Computed values

rev-vdW-DF2 predicts that the band of the Si-O stretch of OH bonded to Si (mixed with the motion of the slab's own bonds; the higher in wavenumber of 2 such; one mode per cell) at the reacting site before the step O-HfCl3* + H2O → O-HfCl2(OH)* + HCl (earlier: HfCl4 binds at O-H and loses Cl as HCl) on α-cristobalite SiO₂(101) slab bearing 4.9 single silanols (≡Si-OH) per square nanometer of surface (cell area 1.6 nm²) (remark: not checked against measurements) has an absolute IR intensity A per cell (E-field perpendicular to the surface) of 1.5 km/mol.